DFT results

Crystal	Symmetry	System	Method	Remark	Result
Rb2SrZn2SeS3	Cm	-	HLE16	-	effective mass of electrons 0.45 m_e
Ti3IrO	I4/mcm	In substitutional on Ir, substituted fraction x = 1/8	PBEsol+U	-	D(E) averaged from about 0.4 eV below to about 0.4 eV above E_F 0.787 states/eV per atom
Rh2Pd13	P-1	-	OFR2	doubtful: a missing or small moment may come from starting with too little spin, or none	largest local magnetic moment (spin contribution) 0.000 Bohr magnetons
Sc2Nb2Fe2SiGe3	Cm	-	HSE06	doubtful: it includes the strain energy of another functional's geometry	formation energy -0.35 eV per atom
Th2NAsO	P3m1	neutral N-site vacancy, 30-atom supercell	PBEsol	doubtful: the moment doesn't fit the electron count, so bands are partly filled on this k-mesh	total spin moment per cell 0.891 Bohr magnetons; largest local magnetic moment (spin contribution) 0.054 Bohr magnetons
ScTiSi	P4/nmm	(001) surface, 7.2 Å film	PBEsol	-	D(E) averaged from about 0.2 eV below to about 0.2 eV above E_F 0.781 states/eV per atom
CsHg2GaTe4(001) surface	I222	film 4.7 angstroms in thickness	PBEsol	-	ionization potential (IP) 5.23 eV
Nb4Ru5Zn	P4/mmm	neutral Nb vacancy (14-fold site), 40-atom cell	r2SCAN	-	D(E) averaged from about 0.4 eV below to about 0.4 eV above E_F 0.761 states/eV per atom